Calculations on an O atom (bonded to 1 Ga and 2 Zn; to 1 Ga and 3 Zn without the defect; 3.72 Å from the defect) at interstitial H (charge -1; as a hydroxyl; nearest metals Zn at 2.1 Å, Ga at 2.3 Å, Ga at 2.5 Å, In at 2.9 Å and In at 3.2 Å) in amorphous InGaZnO₄ quenched at 270 K/ps with DFT-r2SCAN (remark: not checked against measurements; a learned potential made the glass; metals trap two of the electrons, and in HSE06 such forms are almost never as stable as charge +1; includes a lasting rearrangement of the glass; without the cell's charged background, about 0.2 eV higher per unit of positive charge; with the core hole its sign may differ) yield an O 1s XPS binding energy shift (initial-state approximation) referenced to the mean of all O sites in the defect-free film of -0.78 eV and an initial-state chemical shift of the O 1s XPS binding energy from the same atom's defect-free value of -0.10 eV.